Compound, Space group, Case, Theory, Remark, Result
H-passivated Si(111) (initially one H per top-layer Si) with HF added at a coverage of 1.7 nm⁻², -, "recoil ejection of F from the surface, F atom 0.10 Å below the topmost atom, with 1 F-Si bond to the surface, recoil along the outward surface normal, 1.15 nm² cell, 0 K", r2SCAN molecular dynamics, not checked against measurements, estimated outward kinetic energy of the ejected F₂(SiH) after a recoil of 4.464 eV 0.19 eV; estimated outward kinetic energy of the ejected F₂(SiH) after a recoil of 4.758 eV 0.45 eV; estimated outward kinetic energy of the ejected F₂(SiH) after a recoil of 5.406 eV 0.80 eV; estimated outward kinetic energy of the ejected F₂(SiH) after a recoil of 8.51 eV 1.27 eV; estimated outward kinetic energy of the ejected F₂(SiH) after a recoil of 9.499 eV 1.59 eV
polar Pca2₁ phase of Hf₀.₅Zr₀.₅O₂ with 3.12 cat.% Sr and compensating vacancies on 1.56% of O sites, -, "epitaxial constraint: polar phase (001), biaxial strain +3%, orientation of lowest energy for this phase, 1 SQS, Zr₁₆Hf₁₅SrO₆₃", HSE06 on r2SCAN+rVV10 geometries, not checked against measurements, theoretical E_gap (counting any defect levels) 5.20 eV
monoclinic HfO2, P21/c, "C on O's site next to Ca on Hf's site, charge +2, on the O site with 3 Hf at 2.04 to 2.14 Å, atom: C with 2 O at 1.30 to 1.34 Å, 3 Hf at 2.45 to 2.78 Å and 1 Ca at 2.52 Å, part of the defect", r2SCAN ΔSCF, such values missed their lab check, initial-state contribution to the C 1s core-level shift relative to interstitial C in charge state +4 -2.94 eV
diffusion of the interstitial F along the coherent interface of C54 TiSi2(001) with O-terminated α-quartz SiO2(0001), -, "coincidence cell of 1:1 surface cells, in-plane misorientation 0.1°, SiO₂ slab strained by -2.9% and -3.4%, a axis shortest and c axis longest", r2SCAN, this method missed its lab check; an idealized interface, "migration activation energy E_a,m parallel to [110] 1.70 eV; migration energy in the plane, orthogonal to [110] 1.70 eV"